DFT results

Task: estimate the r2SCAN+SOC result for MoVRuC in P-3m1.
Answer: density of states within about 0.2 eV of the Fermi level 0.665 states/eV per atom

Task: estimate the HISS+SOC result for AuGeAs2 in C2/m (at 10 GPa).
Answer: density of states within about 0.2 eV of the Fermi level 0.230 states/eV per atom and mean Fermi velocity 11.24 10⁵ m/s